Simulation summary

singly coordinated O bonded to one Hf near the a-HfO2/monolayer MoS2 interface, depth in a-HfO2 = 2.0 Å, relative to interface 1 | HSE06+D3(BJ) (remark: one site in one model; this method missed its lab check) | isotropic O-17 hyperfine coupling constant of the atom with the largest spin density, charge state 0: -49.8 MHz
interstitial oxygen near the interface between amorphous Al2O3 and the underlying amorphous InGaZn4O7, on the a-Al2O3 side, 2.3 Å from interface 2, bonds to Al: 3 at charge 0, 3 at charge -2 | HSE06 (remark: one site in one model; the defect moves or rebonds away from this site; this method missed its lab check) | isotropic O-17 hyperfine coupling constant of the atom with the largest spin density, charge state -1: -52.4 MHz
interstitial oxygen near the interface between amorphous SiO2 and the underlying amorphous InGaZnO4, 2.9 Å into the amorphous InGaZnO4 from interface 2, bonded to 2 O + 1 Zn at charge +2, bonded to 1 In + 1 Si + 2 Zn at charge -2 | HSE06 (remark: one site in one model; its depth differs with its charge; this method missed its lab check) | isotropic O-17 hyperfine coupling constant of the atom with the largest spin density, charge state -1: -45.1 MHz